Calculated properties

formula  case  method  remark  overall free-energy barrier ΔG‡ (25 °C, largest climb from the reactants or any earlier minimum) [kJ/mol]  log10 of the Eyring rate constant per bond (s⁻¹) at 25 °C and 1 M etchant
reaction in which HOCl oxidizes the Si-Si bond of the silicon model cluster Si(SiH₃)F₂-SiH₃ in water  3 more waters included explicitly, 1 mol dm⁻³ etchant, oxidation proceeds stepwise  PBE0-D3(BJ)/SMD//B3LYP-D4  this method missed its lab check  48.4  4.3
aqueous reaction of HF with Si(NH₂)₃–NHSi(OH)₃ (a molecular model of silicon nitride) to cleave the Si–N linkage  with 3 extra explicit water molecules and 1 M etchant, via an associative route  ωB97M-V/C-PCM//B3LYP-D4  this method missed its lab check; probably overstates the barrier, as another protonated group would leave first; ωB97M-V's Si-N barriers are far below those from measured etch rates  39.6  5.9